Computed values

Compound & Functional & Remark & Result \\
\hline
trigonal BaMg$_{2}$As$_{2}$ (0001) grown on monoclinic Ga$_{4}$GeO$_{8}$ (20$\bar{1}$) & r2SCAN+rVV10 & - & work of separation 0.59 J/m²; shortest distance across 2.00 Å; interface dipole -1.15 eV \\
Ta$_{5}$B$_{6}$ deposited on β-Ga$_{2}$O$_{3}$ (001) & r2SCAN with HSE06 band edges & this method failed its lab check & electron barrier -0.05 eV; hole barrier 4.23 eV \\
β-Ta$_{2}$N (0001) grown on trigonal NiTe$_{2}$ (0001) & r2SCAN+rVV10 & - & work of separation 2.62 J/m²; shortest distance across 2.69 Å; contact potential 0.48 eV \\
ScSi deposited on AlGaN$_{2}$ (0001) & r2SCAN with HSE06 band edges & this method failed its lab check & electron barrier 0.57 eV; hole barrier 3.61 eV \\